DFT results

With TM, we obtain for tetragonal Ti-Nb-Ga compound TiNbGa6 in P4/mmm an electronic DOS in a window of about ±0.4 eV centered on the Fermi energy of 0.257 states/eV per atom.
With HSE03, we obtain for a lanthanum substitutional in body-centered cubic tungsten (12.5% La-doped) an electronic DOS in a window of about ±0.4 eV centered on the Fermi energy of 0.503 states/eV per atom.
Calculations on manganese substituting for titanium (site 3 of 3) in monoclinic titanium vanadium oxide (Ti4VO8) in C2/m (1 out of 8) with r²SCAN+rVV10 (remark: doubtful: the run may have ended in a false, metastable or unconverged electronic or spin state) yield an electronic DOS in a window of about ±0.4 eV centered on the Fermi energy of 0.343 states/eV per atom, a spin polarization near the Fermi level of 9.52 %, a cell spin magnetic moment of 4.762 μB and a maximum spin magnetic moment on a single atom of 2.053 μB.
With SG4, we obtain for a neutral aluminum antisite on the lanthanum site in tetragonal La-Cu-Zn-Al compound La2CuZn4Al3 in P-4m2 (30-atom simulation cell) an electronic DOS in a window of about ±0.4 eV centered on the Fermi energy of 0.442 states/eV per atom.
With HSE06, we obtain for a neutral gold vacancy defect in tetragonal Ti-Mo-Au compound Ti2MoAu in P4/mmm (32-atom simulation cell) an electronic DOS in a window of about ±0.4 eV centered on the Fermi energy of 0.624 states/eV per atom.
With r2SCAN, we obtain for In4BSb5 in Cm an electronic DOS in a window of about ±0.4 eV centered on the Fermi energy of 0.057 states/eV per atom.
With LDA, we obtain for Mg3Zn5S3O2SeTe2 in Pmm2 an electronic DOS in a window of about ±0.4 eV centered on the Fermi energy of 0.081 states/eV per atom.
Calculations on tetragonal SrPdAuAsSb in P4/nmm with r²SCAN+SOC yield an electronic DOS in a window of about ±0.4 eV centered on the Fermi energy of 0.396 states/eV per atom.
Calculations on platinum substituting for palladium (next to 8 Pd and 4 W) in tetragonal W-Pd compound WPd7 in I4/mmm (1 out of 28) with PBEsol (remark: doubtful: it relaxed to a cell whose proportions differ from the given one's by over 8%) yield an electronic DOS in a window of about ±0.4 eV centered on the Fermi energy of 0.855 states/eV per atom.
Calculations on tetragonal zirconium niobium carbide (Zr4NbC4) in I4/m with PBEsol yield an electronic DOS in a window of about ±0.4 eV centered on the Fermi energy of 0.412 states/eV per atom.
Calculations on hexagonal tungsten molybdenum chromium nitride (WMo2CrN4) in P-6m2 with r²SCAN+SOC yield an electronic DOS in a window of about ±0.4 eV centered on the Fermi energy of 0.521 states/eV per atom.
Calculations on platinum substituting for iron in tetragonal Be-Fe compound Be12Fe in I4/mmm (1 out of 4) with PBEsol yield an electronic DOS in a window of about ±0.4 eV centered on the Fermi energy of 0.179 states/eV per atom.